DFT results

* hydroxylated wurtzite ZnO(10-10), with 3.0 terminal OH, 3.0 bridging OH and 3.0 H2O per nm², W atom (in F5W; bonded to 5 F, and to O of the surface) of the adsorbed product of the step O-H* + WF6 → O-WF5* + HF, coverage 0.75 per nm²: r²SCAN+rVV10 (remark: the product may have lower forms) smallest bonded W–F distance 1.84 Å, d_max(W–F) 1.92 Å, W(adsorbate)-O(surface) bond distance 1.76 Å, height along the surface normal, measured from the adsorbate-free slab's topmost heavy atom 1.7 Å
* clean anatase-TiO2(101) slab, surface Ti atom (bonded to 5 O, and to S of the adsorbate; 0.7 Å below the adsorbate-free surface's top heavy atom) beside intact adsorbed H2S, surface coverage 0.86 nm⁻²: PBEsol ΔSCF on r²SCAN+rVV10 geometries (remark: its lab check passed, but had no case like this; its calibration, in a metal, may not carry over; less sure for a transition metal in a compound) Ti 2p3/2 binding energy (referenced to the vacuum level of the adsorbate-free surface, calibrated to one measured line) 462.92 eV
* initially clean Pd(111) after adsorption of 5.1 Br atoms per nm², surface area of 0.79 nm² per cell: r²SCAN+rVV10 (remark: from a provisional projection; its electronic state is in doubt; r2SCAN+rVV10's magnetism here may be an artefact) average per-bond ICOHP of a 3-fold palladium-coordinated bromine adatom at an fcc site (Br–Pd bonds) -1.53 eV, bond order (ICOBI) averaged over the bonds from added Br in a face-centred cubic (fcc) hollow to its 3 Pd neighbours 0.25
* the first intermediate in the aqueous cleavage of the B-O bond of BF2-OSi(OH)3 (a cluster model of borosilicate glass) by HF with HCl, 3 further explicit waters, etchant at 1 mol/L, its parts already together, associative path; at this point: adduct: ωB97M-V/SMD//B3LYP-D4 B-O WBO (bond to leaving group) 0.73, net atomic charge of the boron centre from intrinsic atomic orbitals 1.07 e, partial charge on the leaving oxygen from intrinsic atomic orbital analysis -0.90 e